Computed values

Crystal & System & Theory & Remark & Magnitude of the largest atomic moment opposing the main one, in its PAW sphere [μ_B] & Largest magnitude among the atomic moments, PAW sphere [μ_B] \\
\hline
system of one Ar atom and a single unsupported 1H-WSe2 sheet without defects & in its well within the opening & RPBE-D3(0) on r2SCAN+rVV10 geometries & bonds of the sheet break open; new bonds form within the sheet & 0.16 & 0.16 \\
one O2 molecule on free-standing graphene with a hexagonal pore made by removing one C6 ring & dissociated and chemisorbed & HSE06-D3(BJ) on r2SCAN+rVV10 geometries & one such state, which may not be the lowest & 0.56 & 0.56 \\